Crystal, Space group, Method, Result, lab value
Ba2Cu3O4F2, #139, r²SCAN+U, site moments (O) 0.09 μB, -
Am2Ru2O7, #227, r2SCAN meta-GGA, site moments (Am) 5.21 μB, -
UOS, #198, r2SCAN meta-GGA, site moments (U) 1.64 μB; site moments (O) -0.06 μB; site moments (S) -0.04 μB, "UOS (PbFCl type, P4/nmm): ordered moment = 2 μB (for U)"
BaU2N4, Fd-3m, r2SCAN meta-GGA, site moments (U) 0.94 μB; site moments (N) -0.08 μB, -
Co3Ni2Ir3, C2/m, r2SCAN meta-GGA, site moments (Ni) 0.87 μB, -
EuCrOsO6, #163, r2SCAN meta-GGA, site moments (Eu) 6.26 μB; site moments (Cr) 2.15 μB; site moments (Os) 1.01 μB; site moments (O) 0.05 μB, -
ZnGaF6, #148, r2SCAN meta-GGA, site moments (Zn) 0.28 μB, -
Zn2CoTa2O8, C2/c, r²SCAN+U, site moments (Co) 2.63 μB, -
Cs2RbVCl6, #225, r²SCAN+U+rVV10, site moments (V) 1.74 μB, -
InGa2UBr8, #10, r²SCAN+rVV10, site moments (U) 2.73 μB, -
SrPuO2(SeO3)2, #2, r²SCAN+U, site moments (Pu) 1.65 μB, -
K2BaUI8, P2/m, r²SCAN+U, site moments (U) 2.05 μB, -
Sc12Fe6Bi, #204, r2SCAN meta-GGA, site moments (Sc) -0.20 μB; site moments (Fe) 1.98 μB, -
Sr6Pd2N, P21/c, r2SCAN meta-GGA, site moments (N) 0.03 μB, -
CeNi4Al, #65, r2SCAN meta-GGA, site moments (Ce) 0.34 μB, -
HfFeIr, #74, r2SCAN meta-GGA, site moments (Hf) -0.20 μB; site moments (Fe) 2.76 μB; site moments (Ir) 0.27 μB, -
CsRb2AgF5, #71, r2SCAN meta-GGA, site moments (Ag) 0.56 μB, -
YSc2HfS6, #146, r2SCAN meta-GGA, site moments (Y) 0.05 μB; site moments (Hf) 0.13 μB, -
Ca2CoIr3, R-3m, r2SCAN meta-GGA, site moments (Ca) -0.04 μB; site moments (Co) 1.59 μB; site moments (Ir) 0.14 μB, -
Ba2Sr3Ag2, #12, r2SCAN meta-GGA, site moments (Ba) 0.04 μB, -
K3Ce3PuSe8, #166, r²SCAN+rVV10, site moments (Ce) 0.83 μB; site moments (Pu) 4.58 μB, -
K3CuCl5, Ibam, r²SCAN+rVV10, site moments (Cu) 0.59 μB, -
Sr2EuSbO6, #148, r2SCAN meta-GGA, site moments (Eu) 5.92 μB, -
Na6RhF12, #2, r2SCAN meta-GGA, site moments (Rh) 0.89 μB, -